First-principles data

| Compound | Space group | System | expt. | Functional | Remark | Surface energy per unit area [J m⁻²] |
|---|---|---|---|---|---|---|
| Ru2 Si2 Yb1(100) slab | I4/mmm | 8.3 Å film | - | r²SCAN | - | 2.2 |
| YAu2 | I4/mmm | (001) surface, 13.4 Å film | - | PET-MAD-S 1.6 (machine-learned potential) | - | 1.2 |
| La8 Pd1 Sn2(001) slab | C2/m | 12.9 Å film | - | AM05 | doubtful: it includes the strain energy of another functional's geometry | 1.0 |
| Cd4 Mg1 S5(100) slab | I-4m2 | 6.2 Å film | - | mBEEF | doubtful: it includes the strain energy of another functional's geometry | 0.5 |
| Ti3W3Al2 | R32 | (10-10) surface, 4.1 Å film | - | PBEsol | - | 2.3 |
| Ti2ZrMoC4 | R3m | (11-20) surface, 7.8 Å film | - | r2SCAN+D3(BJ) | - | 3.6 |
| Cu3 Pd2 Y2(100) slab | C2/m | 13.3 Å film | - | r²SCAN | - | 1.3 |
| Pt1 Zn3(100) slab | I4/mmm | 3.8 Å film | - | AM05 | doubtful: it includes the strain energy of another functional's geometry | 1.8 |
| Al1 Ba1 Zn2(11-20) slab | R-3m | 6.6 Å film | - | r²SCAN | - | 0.7 |
| Cu1 La2 Pd1(010) slab | Amm2 | 7.9 Å film | - | vdW-DF2 | doubtful: it includes the strain energy of another functional's geometry | 0.8 |
| Al1 Cu3 Ti2(10-10) slab | P63/mmc | 4.3 Å film | - | HSE06 | doubtful: it includes the strain energy of another functional's geometry | 1.8 |
| Cs2RbI3 | Immm | (100) surface, 10.6 Å film | - | r²SCAN | - | 0.2 |
| Bi1 O5 Rb1 Sr2(100) slab | Immm | 8.5 Å film | - | r2SCAN+D3(BJ) | - | 0.9 |
| Au2 Cu3(101) slab | I4/mmm | 9.0 Å film | Cu0.6Au0.4 (alloy): mean surface energy = 0.93 J/m² (1123 K) | PBEsol | - | 1.6 |
| Mo6 Nb1 Ta5(001) slab | Immm | 13.5 Å film | - | PBEsol | - | 3.0 |
| Cr5 Fe3(010) slab | Cmmm | 9.9 Å film | - | SevenNet-l3i5 (machine-learned potential) | - | 3.4 |
| Ag5 Sc4 Zr1(101) slab | P4/mmm | 9.9 Å film | - | SCAN+rVV10 | doubtful: it includes the strain energy of another functional's geometry | 1.7 |
| Co2 Ga3 Ni1(110) slab | P4/mmm | 5.9 Å film | - | HISS | doubtful: it includes the strain energy of another functional's geometry | 1.9 |
| As3 Ga4 In1 P2(100) slab | I-4m2 | 6.0 Å film | - | PET-OMat-S (machine-learned potential) | - | 0.6 |
| Al5 As3 P2(100) slab | C2 | 4.4 Å film | - | LDA | doubtful: it includes the strain energy of another functional's geometry | 1.6 |
| Ba1 Cu2 In1(11-20) slab | R-3m | 6.7 Å film | - | rev-vdW-DF2 | doubtful: it includes the strain energy of another functional's geometry | 0.8 |
| As2 Li3 Y1(11-20) slab | P-3m1 | 12.6 Å film | - | vdW-DF3-opt2 | doubtful: it includes the strain energy of another functional's geometry | 1.0 |
| Ca1 Sn2 Zn2(100) slab | I4/mmm | 6.7 Å film | - | PBEsol | - | 0.6 |
| Hg1 Mg2 S4 Zn1(100) slab | I-42m | 14.2 Å film | - | WC | doubtful: it includes the strain energy of another functional's geometry | 1.3 |